{"formula": "Si (silicon)", "case": "interstitial titanium atom (Ti_i), μ_tot(q = +1) = 3 μB, μ_tot(q = 0) = 2 μB", "xc": "HISS", "remark": "this level is far from its measurements", "mass-weighted displacement ΔQ between the charge states (+1/0) [amu^½ Å]": 0.51, "largest displacement of an atom between the charge states (+1/0) [Å]": 0.03}
{"formula": "cubic NiAl (nickel monoaluminide)", "sg": "No. 221", "case": "(110)[001] shear loading, all other σij = 0", "xc": "r2SCAN", "remark": "this method missed its lab check; in r2SCAN an instability sets in before the peak", "ideal shear strength (first peak of the true stress) [GPa]": 18.7, "ratio of the ideal strength to the shear modulus": 0.141}
{"formula": "amorphous In-Ga-Zn-O (In:Ga:Zn = 1:1:2)", "case": "Zn atom (bonded to 4 O; 3.03 Å from the defect) at an O vacancy holding two H (charge +2; as one H on metal and a hydroxyl; the missing O was bonded to 2 In and 2 Zn; nearest metals Zn at 1.8 Å, In at 2.1 Å, In at 2.4 Å, Zn at 3.0 Å and Ga at 3.4 Å)", "xc": "r2SCAN", "remark": "not checked against measurements; a learned potential made the glass; without the cell's charged background, about 0.2 eV higher per unit of positive charge; with the core hole its sign may differ", "initial-state Zn 1s binding-energy shift (relative to its element's mean in the defect-free film) [eV]": 0.26, "initial-state Zn 1s binding-energy shift (relative to the same atom without the defect) [eV]": 0.22}
{"formula": "the reaction cyclo[CCCH2CH2CCCH2CH]* → CCH2CH2CCCH2CHC* on Ru(0001)", "xc": "harmonic transition-state theory on r²SCAN+rVV10//rev-vdW-DF2", "remark": "the same calculation in rev-vdW-DF2 missed its lab check on barriers", "log10 of the forward rate constant in s⁻¹ (200 °C)": 8.5, "log10 of the forward rate constant in s⁻¹ (300 °C)": 9.3, "log10 of the forward rate constant in s⁻¹ (400 °C)": 9.8, "log10 of the backward rate constant in s⁻¹ (300 °C)": -0.2}
{"formula": "unmodified anatase TiO2(101)", "case": "reaction Ti(HCOO)2* + HCOOH(g) → Ti(HCOO)3* + H* (on O) at a top Ti atom (originally bonded to 5 O), periodic surface cell, 1.55 nm² in area", "xc": "RPBE//r²SCAN+rVV10", "remark": "not checked against measurements; a state may be metastable", "reaction energy of the ligand's uptake [eV]": 0.31}
{"formula": "cubic ZrCu4Ag", "sg": "No. 216", "case": "cell and coordinates from the r²SCAN meta-GGA", "xc": "LAK", "product ρλ of resistivity and mean free path (constant mean free path) [×10⁻¹⁶ Ω m²]": 11.8}
{"formula": "amorphous indium-zinc oxide (1:3 In:Zn)", "case": "Zn atom (bonded to 4 O; 3.83 Å from the defect) at an O vacancy holding one H (charge -1; as H on metal; the missing O was bonded to 1 In and 3 Zn; nearest metals Zn at 1.5 Å, Zn at 1.8 Å, In at 2.0 Å, Zn at 2.5 Å and Zn at 3.1 Å)", "xc": "r2SCAN", "remark": "such values missed their lab check; a learned potential made the glass; it may ionize in a larger cell; metals trap two of the electrons, and in HSE06 such forms are almost never as stable as charge +1", "quadrupole coupling C_Q of ⁶⁷Zn [MHz]": 14.9, "field-gradient asymmetry η": 0.38}
{"formula": "adsorbed SiF2 on the Ni-terminated (100) surface of δ-Ni2Si (axis convention b < a < c)", "xc": "r²SCAN+rVV10//rev-vdW-DF2", "remark": "the same calculation in rev-vdW-DF2 missed its lab check on binding energies", "harmonic free energy of adsorption at 10 Pa (200 °C) [eV]": -1.46, "harmonic free energy of adsorption at 10 Pa (300 °C) [eV]": -1.21, "harmonic free energy of adsorption at 10 Pa (400 °C) [eV]": -0.96}